When the (1 0 0) surface of tetragonal LuFe4Ge2 (P4_2/mnm, no. 136) (3.5 Å thick film) is calculated with r2SCAN, the density of states within about 0.2 eV of the Fermi level is 0.753 states/eV per atom, the spin polarisation near the Fermi level is -22.86 % and the largest spin moment on one atom is 2.809 μB.
When a sheet of WSnS4 (Pmmn) (2 layers) is calculated with r2SCAN+rVV10, the density of states within about 0.2 eV of the Fermi level is 0.256 states/eV per atom.
When the (0 1 0) surface of monoclinic NiCu2Al2 (Cm, no. 8) (5.3 Å thick film) is calculated with PBEsol (remark: doubtful), the density of states within about 0.2 eV of the Fermi level is 0.400 states/eV per atom.
When the (110) surface of Au5Cu (P4/mmm) (6.1 Å film) is calculated with r2SCAN (remark: doubtful), the density of states within about 0.2 eV of the Fermi level is 0.333 states/eV per atom.
We ran r2SCAN on hexagonal Hf2PdP2 (P6_3/mmc, no. 194) and found that its density of states within about 0.2 eV of the Fermi level is 0.174 states/eV per atom.
We ran PBEsol on the (0 0 1) surface of tetragonal HfTaC2 (P4/nmm, no. 129) (9.0 Å thick film) and found that its density of states within about 0.2 eV of the Fermi level is 0.277 states/eV per atom.
We ran LDA on the (0 0 1) surface of orthorhombic Ca3CrN3 (Cmcm, no. 63) (12.5 Å thick film) and found that its density of states within about 0.2 eV of the Fermi level is 0.351 states/eV per atom, its spin polarisation near the Fermi level is 31.98 % and its largest spin moment on one atom is 0.750 μB.
We ran rev-vdW-DF2 on the (11-20) surface of TaNbCN (P3m1) (4.5 Å film) and found that its density of states within about 0.2 eV of the Fermi level is 0.675 states/eV per atom.
We ran HSE06 on the (10-11) surface of rhombohedral AgCu8 (R-3, no. 148) (3.8 Å thick film) and found that its density of states within about 0.2 eV of the Fermi level is 0.241 states/eV per atom.
When a (101) film of Fe2Co2Pd (about 11 Å thick (on the ordered crystal's own axes), with Pt for the outermost Co) is calculated with LDA (remark: doubtful: the cells may differ in a second way, such as a distortion that only some of them made, so their differences needn't come from the stated change), the density of states within about 0.2 eV of the Fermi level is 0.812 states/eV per atom and the spin polarisation near the Fermi level is -46.09 %.
We ran PBEsol on the (10-10) surface of rhombohedral Ni3Se2 (6.9 Å thick film) and found that its density of states within about 0.2 eV of the Fermi level is 0.815 states/eV per atom.
When the (0 1 0) surface of orthorhombic MgZrRh (Pnma, no. 62) (9.4 Å thick film) is calculated with r2SCAN+SOC, the density of states within about 0.2 eV of the Fermi level is 0.569 states/eV per atom.
We ran r2SCAN on the (11-20) surface of rhombohedral CoAgCu5 (R3m, no. 160) (6.5 Å thick film) (remark: doubtful) and found that its density of states within about 0.2 eV of the Fermi level is 0.396 states/eV per atom.
We ran HSE12s on a film, in (001) orientation, of Y3AlSe2 (with a thickness of about 13 Å, orientation given in the ordered crystal's own axes) and found that its density of states within about 0.2 eV of the Fermi level is 0.157 states/eV per atom.
We ran PBEsol on the (110) surface of Fe2Co3Pt5 (P4/mmm) (3.8 Å film) and found that its density of states within about 0.2 eV of the Fermi level is 1.161 states/eV per atom, its spin polarisation near the Fermi level is -64.56 % and its largest spin moment on one atom is 3.162 μB.
We ran r2SCAN+rVV10 on the (001) surface of V4Al5 (I4/mmm) (3.5 Å film) and found that its density of states within about 0.2 eV of the Fermi level is 1.039 states/eV per atom.
When the (0 0 1) surface of orthorhombic Ta3WMo8 (Immm, no. 71) (4.8 Å thick film) is calculated with BLYP, the density of states within about 0.2 eV of the Fermi level is 1.711 states/eV per atom.
We ran vdW-DF2 on the (1 0 0) surface of tetragonal HfNi2Si2 (P4/nmm, no. 129) (7.4 Å thick film) and found that its density of states within about 0.2 eV of the Fermi level is 0.618 states/eV per atom.
We ran HISS on the (10-10) surface of hexagonal SnAs (P6_3/mmc, no. 194) (10.3 Å thick film) (remark: doubtful) and found that its density of states within about 0.2 eV of the Fermi level is 0.330 states/eV per atom.
We ran rMS-RPBEl on the (100) surface of Fe2PdNi (I4/mmm) (3.6 Å film) and found that its density of states within about 0.2 eV of the Fermi level is 0.797 states/eV per atom, its spin polarisation near the Fermi level is -62.83 % and its largest spin moment on one atom is 3.117 μB.
We ran PBEsol on the (1 0 0) surface of tetragonal BaScSn (P4/nmm, no. 129) (9.9 Å thick film) and found that its density of states within about 0.2 eV of the Fermi level is 1.454 states/eV per atom.
When the (110) surface of Y3RuNi2 (P4/mmm) (9.4 Å film) is calculated with PBEsol, the density of states within about 0.2 eV of the Fermi level is 0.623 states/eV per atom.
When the (1 1 0) surface of monoclinic NbWMo (C2/m, no. 12) (7.8 Å thick film) is calculated with HLE17, the density of states within about 0.2 eV of the Fermi level is 0.942 states/eV per atom.
We ran PBEsol on tetragonal Ta3Ni2 (I4/mmm, no. 139) and found that its density of states within about 0.2 eV of the Fermi level is 0.751 states/eV per atom, its shear modulus (Hill average) is 61.20 GPa, its Young's modulus (Hill average) is 168.1 GPa, its elastic constant C11 is 262.6 GPa, its elastic constant C12 is 229.4 GPa and its elastic constant C13 is 180.0 GPa.